{"compound": "Ca2BiF(100)", "space_group": "P21/c", "system": "8.8 Å film", "method": "HSE06", "⟨dNN⟩ [angstrom]": 2.504, "separation of the film's two opposite outermost atomic planes [angstrom]": 6.134, "shortest interatomic distance [angstrom]": 2.236}
{"compound": "D019 MoIr3(0001)", "system": "6.6 Å film", "method": "r²SCAN", "⟨dNN⟩ [angstrom]": 2.643, "separation of the film's two opposite outermost atomic planes [angstrom]": 4.288, "shortest interatomic distance [angstrom]": 2.633}
{"compound": "neptunium(III) iodide(0001)", "space_group": "P63/m", "system": "6.8 Å film", "method": "GGA-PBEsol", "remark": "not the ground state", "⟨dNN⟩ [angstrom]": 3.119, "separation of the film's two opposite outermost atomic planes [angstrom]": 5.074, "shortest interatomic distance [angstrom]": 3.085}
{"compound": "YRhAu2", "space_group": "I4/mmm", "system": "(100) surface, 6.0 Å film", "method": "r²SCAN", "⟨dNN⟩ [angstrom]": 2.829, "separation of the film's two opposite outermost atomic planes [angstrom]": 4.057, "shortest interatomic distance [angstrom]": 2.798}
{"compound": "PtSbTe(001)", "space_group": "P213", "system": "9.8 Å film", "method": "r²SCAN", "⟨dNN⟩ [angstrom]": 2.675, "separation of the film's two opposite outermost atomic planes [angstrom]": 8.234, "shortest interatomic distance [angstrom]": 2.655}
{"compound": "La2Rh3Ge", "space_group": "P63/mmc", "system": "(10-10) surface, 4.9 Å film", "method": "r²SCAN", "⟨dNN⟩ [angstrom]": 2.708, "separation of the film's two opposite outermost atomic planes [angstrom]": 3.536, "shortest interatomic distance [angstrom]": 2.581}
{"compound": "AgTeF6", "space_group": "Fm-3m", "system": "(110) surface, 9.1 Å film", "method": "r²SCAN", "⟨dNN⟩ [angstrom]": 2.013, "separation of the film's two opposite outermost atomic planes [angstrom]": 8.686, "shortest interatomic distance [angstrom]": 1.890}
{"compound": "Ba4Au3", "system": "(10-11)-oriented slab, about 9 Å thick, with Ca for the outermost Ba", "method": "GGA-PBEsol", "⟨dNN⟩ [angstrom]": 3.107, "z_max − z_min of the atomic positions [angstrom]": 8.061, "separation between a replacement atom and the closest atom in the rest of the thin film [angstrom]": 2.969}
{"compound": "Mg3Ag3Zn2(010)", "space_group": "Immm", "system": "11.2 Å film", "method": "r²SCAN", "⟨dNN⟩ [angstrom]": 2.762, "separation of the film's two opposite outermost atomic planes [angstrom]": 9.379, "shortest interatomic distance [angstrom]": 2.682}
{"compound": "Mg3Y4Bi(11-20)", "space_group": "R-3m", "system": "13.3 Å film", "method": "r²SCAN", "⟨dNN⟩ [angstrom]": 3.202, "separation of the film's two opposite outermost atomic planes [angstrom]": 11.27, "shortest interatomic distance [angstrom]": 3.110}
{"compound": "Zr3N2(0001)", "space_group": "R-3c", "system": "10.4 Å film", "method": "r²SCAN", "⟨dNN⟩ [angstrom]": 2.179, "separation of the film's two opposite outermost atomic planes [angstrom]": 9.546, "shortest interatomic distance [angstrom]": 2.051}
{"compound": "CrSnO4(100)", "space_group": "I-4m2", "system": "5.7 Å film", "method": "r²SCAN", "⟨dNN⟩ [angstrom]": 1.878, "separation of the film's two opposite outermost atomic planes [angstrom]": 4.997, "shortest interatomic distance [angstrom]": 1.760}
{"compound": "La2Sc2Sb2P", "space_group": "I4/mmm", "system": "(100) surface, 4.8 Å film", "method": "r²SCAN", "⟨dNN⟩ [angstrom]": 2.779, "separation of the film's two opposite outermost atomic planes [angstrom]": 3.637, "shortest interatomic distance [angstrom]": 2.518}
{"compound": "NaSrBi(10-10)", "space_group": "P-62m", "system": "21.6 Å film", "method": "HSE06", "⟨dNN⟩ [angstrom]": 3.273, "separation of the film's two opposite outermost atomic planes [angstrom]": 20.20, "shortest interatomic distance [angstrom]": 3.118}
{"compound": "Hg2Zn3S2Te3", "space_group": "Imm2", "system": "(010) surface, 8.5 Å film", "method": "r²SCAN", "⟨dNN⟩ [angstrom]": 2.490, "separation of the film's two opposite outermost atomic planes [angstrom]": 7.441, "shortest interatomic distance [angstrom]": 2.290}
{"compound": "CrPdAs", "space_group": "Pnma", "system": "(010) surface, 3.8 Å film", "method": "r²SCAN", "⟨dNN⟩ [angstrom]": 2.504, "separation of the film's two opposite outermost atomic planes [angstrom]": 2.136, "shortest interatomic distance [angstrom]": 2.482}
{"compound": "MgCd4S2Te3(11-20)", "space_group": "R3m", "system": "4.4 Å film", "method": "r²SCAN", "⟨dNN⟩ [angstrom]": 2.567, "separation of the film's two opposite outermost atomic planes [angstrom]": 3.111, "shortest interatomic distance [angstrom]": 2.381}
{"compound": "RbLiCdS2(010)", "space_group": "C2/m", "system": "8.4 Å film", "method": "HSE06", "⟨dNN⟩ [angstrom]": 2.562, "separation of the film's two opposite outermost atomic planes [angstrom]": 6.716, "shortest interatomic distance [angstrom]": 2.336}
{"compound": "Sc2BiS(11-20)", "space_group": "R-3m", "system": "7.6 Å film", "method": "r²SCAN", "⟨dNN⟩ [angstrom]": 2.642, "separation of the film's two opposite outermost atomic planes [angstrom]": 6.658, "shortest interatomic distance [angstrom]": 2.544}
{"compound": "BaMg2As2", "space_group": "I4/mmm", "system": "(100) surface, 17.2 Å film", "method": "HSE06", "⟨dNN⟩ [angstrom]": 2.771, "separation of the film's two opposite outermost atomic planes [angstrom]": 15.44, "shortest interatomic distance [angstrom]": 2.507}
{"compound": "Rb2PdP2(100)", "space_group": "Cmcm", "system": "6.5 Å film", "method": "r²SCAN", "⟨dNN⟩ [angstrom]": 2.659, "separation of the film's two opposite outermost atomic planes [angstrom]": 6.451, "shortest interatomic distance [angstrom]": 2.176}
{"compound": "BaMgGaSn2(100)", "space_group": "I-4m2", "system": "4.7 Å film", "method": "r²SCAN", "⟨dNN⟩ [angstrom]": 2.977, "separation of the film's two opposite outermost atomic planes [angstrom]": 3.459, "shortest interatomic distance [angstrom]": 2.840}
{"compound": "cotunnite plumbous chloride(100)", "space_group": "Pnma", "system": "7.7 Å film", "method": "HSE06", "⟨dNN⟩ [angstrom]": 2.736, "separation of the film's two opposite outermost atomic planes [angstrom]": 6.943, "shortest interatomic distance [angstrom]": 2.630}
{"compound": "ZnIn4P4S", "space_group": "R3m", "system": "(11-20) surface, 6.2 Å film", "method": "r²SCAN", "⟨dNN⟩ [angstrom]": 2.454, "separation of the film's two opposite outermost atomic planes [angstrom]": 4.657, "shortest interatomic distance [angstrom]": 2.281}
{"compound": "Mn2Fe3Al4", "space_group": "P-3m1", "system": "(10-10) surface, 3.5 Å film", "method": "GGA-PBEsol", "⟨dNN⟩ [angstrom]": 2.404, "separation of the film's two opposite outermost atomic planes [angstrom]": 2.782, "shortest interatomic distance [angstrom]": 2.159}
{"compound": "SnTe3(100)", "space_group": "P4/nmm", "system": "8.8 Å film", "method": "r²SCAN", "⟨dNN⟩ [angstrom]": 2.904, "separation of the film's two opposite outermost atomic planes [angstrom]": 7.091, "shortest interatomic distance [angstrom]": 2.690}
{"compound": "PtNiCu6", "space_group": "C2/m", "system": "(010) surface, 7.3 Å film", "method": "r²SCAN", "⟨dNN⟩ [angstrom]": 2.465, "separation of the film's two opposite outermost atomic planes [angstrom]": 5.507, "shortest interatomic distance [angstrom]": 2.423}
{"compound": "RhAsTe(010)", "space_group": "P21/c", "system": "9.3 Å film", "method": "r²SCAN", "⟨dNN⟩ [angstrom]": 2.468, "separation of the film's two opposite outermost atomic planes [angstrom]": 7.948, "shortest interatomic distance [angstrom]": 2.365}
{"compound": "Nb2PdAl3(10-10)", "space_group": "P63/mmc", "system": "4.5 Å film", "method": "r²SCAN", "⟨dNN⟩ [angstrom]": 2.556, "separation of the film's two opposite outermost atomic planes [angstrom]": 3.136, "shortest interatomic distance [angstrom]": 2.511}
{"compound": "hexagonal Gd2O3", "space_group": "P-3m1", "system": "(0001) surface, 11.7 Å film", "method": "GGA-PBEsol", "⟨dNN⟩ [angstrom]": 2.300, "separation of the film's two opposite outermost atomic planes [angstrom]": 10.01, "shortest interatomic distance [angstrom]": 2.229}
{"compound": "alpha-divanadium pentoxide(100)", "space_group": "Pmmn", "system": "3.5 Å film", "method": "r²SCAN", "⟨dNN⟩ [angstrom]": 1.666, "separation of the film's two opposite outermost atomic planes [angstrom]": 2.437, "shortest interatomic distance [angstrom]": 1.577}
{"compound": "YScPt2", "space_group": "Fm-3m", "system": "(110) surface, 4.8 Å film", "method": "r²SCAN", "⟨dNN⟩ [angstrom]": 2.701, "separation of the film's two opposite outermost atomic planes [angstrom]": 2.814, "shortest interatomic distance [angstrom]": 2.668}